Q: What does r2SCAN with HSE06 band edges give for the Mn(Sn) defect in tin(II) oxide carbodiimide [Pccn, orthorhombic]?
A: The transition level ε(1+/0) measured from the VBM is 0.22 eV and the transition level ε(1+/0) measured down from the CBM is 1.77 eV.

Q: What does r²SCAN give for Y2AuGa3 [P3m1]?
A: The V_zz(Au) is 25.0 ×10²¹ V/m², the EFG asymmetry parameter η at the Au site is 0.00, the absolute value of eQV_zz/h at the gold nucleus is 330 MHz and the highest-frequency Au NQR line is 165 MHz.

Q: What does r2SCAN+U give for BaNiNpO6 [C2]?
A: The rms atomic displacement of barium per Cartesian direction at 298 K is 0.102 Å, the rms atomic displacement of nickel per Cartesian direction at 298 K is 0.087 Å, the rms atomic displacement of neptunium per Cartesian direction at 298 K is 0.077 Å and the rms atomic displacement of oxygen per Cartesian direction at 298 K is 0.111 Å.

Task: estimate the r2SCAN + SOC result for FeIrAl2 [Fm-3m, cubic].
Answer: magnetocrystalline anisotropy coefficient 1.02 MJ/m³ and magnetic anisotropy ΔE 0.32 meV per magnetic atom

Q: What does r2SCAN+rVV10 give for Ba4AuAsI2 [P2/m, monoclinic]?
A: The cell volume per atom is 41.1 A^3/atom.

Q: What does r2SCAN+rVV10 give for Cs4Os2OCl10 [Pbca, orthorhombic]?
A: The V_zz(Os) is 10.5 ×10²¹ V/m², the EFG asymmetry parameter η at the Os site is 0.29, the absolute value of eQV_zz/h at the osmium nucleus is 218 MHz, the highest-frequency Os NQR line is 111 MHz, the V_zz(O) is -0.23 ×10²¹ V/m² and the EFG asymmetry parameter η at the O site is 0.95.

Task: estimate the r²SCAN result for YCuS2 [Pnma, orthorhombic].
Answer: hole Fröhlich parameter α_h 1.43, polaronic binding energy of a hole 53 meV and polaron effective mass m_p* (holes) 1.5 m_0

Task: estimate the r2SCAN with HSE06 band edges result for the F(O) defect in NaVO2F2 [P21, monoclinic] (site 2a at 0.41 0.51 0.86, in the growth that favours it most) (remark: further charges may be stable; Its formation energy is below zero at every Fermi level, so either the crystal takes up this defect in bulk, or a competing phase that would limit it isn't listed).
Answer: energy of defect formation with the Fermi level at the gap centre -1.11 eV

Q: What does r²SCAN give for SrPt3Rh4O12 [Im-3, cubic]?
A: The spin-wave stiffness constant D is 378 meV Å² and the exchange stiffness A is 1.1 pJ/m.

Q: What does r2SCAN + SOC give for CeCrSbO6 [P-31c, trigonal]?
A: The magnetocrystalline anisotropy coefficient is 0.014 MJ/m³ and the magnetic anisotropy ΔE is 0.0096 meV per magnetic atom.

Q: What does r²SCAN give for Sc4Cu3Au2 [C2/m]?
A: The V_zz(Au) is 9.27 ×10²¹ V/m², the EFG asymmetry parameter η at the Au site is 0.33, the absolute value of eQV_zz/h at the gold nucleus is 123 MHz and the highest-frequency Au NQR line is 62.4 MHz.

Task: estimate the r2SCAN with HSE06 band edges result for the N(i) defect in Al7BN8 [Cm, monoclinic] (in the growth that favours it most) (remark: further charges may be stable).
Answer: defect formation energy at the valence band maximum (q = +3) -0.07 eV and defect formation energy at the valence band maximum (q = +2) 0.67 eV

Task: estimate the r2SCAN shifted to the HSE06 gap result for NaLiTa2S4 [P-3m1].
Answer: direct contribution to the absorption coefficient at 589 nm 4.1 per μm

Task: estimate the HSE06 + SOC result for Pb2Bi2Se5 [P-3m1].
Answer: Seebeck coefficient α at 600 K without doping -8 uV/K and Seebeck coefficient α at 900 K without doping 38 uV/K

Q: What does r2SCAN+rVV10 give for Au-197 Mossbauer data on BaAu2SnBi [I-4m2, tetragonal]?
A: The ΔE_Q(Au) is -1.59 mm/s, the V_zz(Au) is -15.0 ×10²¹ V/m² and the EFG asymmetry parameter η at the Au site is 0.02.

Q: What does r2SCAN+rVV10 give for Fr2HgPdCl6 [I4/mmm, tetragonal]?
A: The V_zz(Hg) is -48.7 ×10²¹ V/m², the EFG asymmetry parameter η at the Hg site is 0.00, the absolute value of eQV_zz/h at the mercury nucleus is 456 MHz and the highest-frequency Hg NQR line is 228 MHz.

Task: estimate the r²SCAN result for Au-197 Mossbauer data on V4AuGaC2 [P-6m2, hexagonal].
Answer: ΔE_Q(Au) -2.08 mm/s, V_zz(Au) -19.6 ×10²¹ V/m² and EFG asymmetry parameter η at the Au site 0.00

Task: estimate the r2SCAN with HSE06 band edges result for a vanadium-for-Zr substitution in barium zirconium borate [R-3, rhombohedral].
Answer: no-phonon line energy for hole trapping by the defect in charge state -1 3.25 eV, relaxation energy for hole capture in charge state -1 1.09 eV, mean phonon energy E_ph for capture of a hole by the -1 charge state 99 meV, lower-bound Huang-Rhys factor for capture of a hole by the defect with charge -1 11.1, ΔE_b (classical, nonradiative hole capture, q = -1) 1.07 eV and PL band maximum ħω_max for radiative capture of a VBM hole in charge state -1 2.16 eV

Q: What does r2SCAN+rVV10 shifted to the HSE06 gap give for InTeSe [P21/c, monoclinic]?
A: The direct contribution to the absorption coefficient at 589 nm is 52 per μm.

Q: What does r2SCAN+rVV10 give for a cubic LaMg2(111)/6H SiC(0001)B stack?
A: The d_min (film–substrate) is 2.32 Å and the interface dipole is -1.86 eV.

Task: estimate the r2SCAN+rVV10 result for Ir-193 Mossbauer data on Ac4IrBr5 [Immm, orthorhombic].
Answer: ΔE_Q(Ir) -7.12 mm/s, V_zz(Ir) -44.3 ×10²¹ V/m² and EFG asymmetry parameter η at the Ir site 0.51

Task: estimate the r2SCAN+rVV10 shifted to the HSE06 gap result for C8H6O2N2S4 [P-1, triclinic].
Answer: direct contribution to the absorption coefficient at 589 nm 19 per μm

Q: What does r²SCAN give for Zr3RhPt2Zn2Al [Amm2, orthorhombic]?
A: The V_zz(Pt) is 35.9 ×10²¹ V/m² and the EFG asymmetry parameter η at the Pt site is 0.10.

Q: What does HSE06 + SOC give for the AlP1−xSbx (x = 0.5625)/In0.75Ga0.25As0.3125P0.6875 interface grown on AlP0.4375Sb0.5625(001) (remark: the electron barrier from the first layer into the second and hole barrier from the first layer into the second missed their lab checks)?
A: The CBO (In0.75Ga0.25As0.3125P0.6875 − AlP0.4375Sb0.5625) is -0.559 eV.